- magnesium tellurite (MgTeO3) (No. 62), electrons in the conduction band: r²SCAN + spin-orbit coupling Seebeck coefficient S at T = 600 K and doping concentration 1e+18 cm⁻³ -743 μV K⁻¹, Seebeck coefficient S at T = 600 K and doping concentration 1e+19 cm⁻³ -545 μV K⁻¹, Seebeck coefficient S at T = 600 K and doping concentration 1e+20 cm⁻³ -347 μV K⁻¹, Seebeck coefficient S at T = 600 K and doping concentration 1e+21 cm⁻³ -153 μV K⁻¹
- CaSb2F12 (P-1): r²SCAN+rVV10 heat of formation -2.88 eV per atom
- HfPtSi (No. 62): r²SCAN + spin-orbit coupling (remark: The undoped crystal's own electrons and holes change the coefficient by 10 μV/K or more up to 10²⁰ per cm³ at 300 K, up to 10²¹ at 600 K and up to 10²¹ at 900 K, and the second set's often at heavier doping and lower temperature too. Those values, of which some even have their sign reversed, hang on the overlap, and on giving electrons and holes the same relaxation time. HSE06 gives these bands no gap) ni(300 K) 1.1e+20 cm^-3, ni(600 K) 1.9e+20 cm^-3, ni(900 K) 3.2e+20 cm^-3
- ordered inverse spinel magnesium orthotitanate: DFT-r2SCAN directionally averaged linear thermal expansion coefficient αL at 1000 K 10.2 10⁻⁶/K, directionally averaged linear thermal expansion coefficient αL at 1300 K 10.3 10⁻⁶/K
- YZnPO (R-3m), at 600 K: DFT-r2SCAN cutoff frequency for 50% of the phonon heat transport in 100 nm grains 81 cm-1, cutoff frequency for 90% of the phonon heat transport in 100 nm grains 156 cm-1
- Ba4Nb2TeO12 (R3m): DFT-r2SCAN highest LO frequency of the IR-active modes 863 cm-1
- NaTmS2 (No. 166), absolute temperature 300 K: DFT-r2SCAN median vg (heat carriers, highest-κ direction) 1.6 km s⁻¹, median lifetime of phonons carrying heat along the best-conducting direction 9.0 ps
- SrZn(AsO4)(OH) (No. 19): DFT-HSE06 electronic dielectric constant 3.06, optical index n 1.75, birefringence 0.020, below-bandgap Fresnel reflectance 0.074, electronic polarizability 10.4 Å³ per formula unit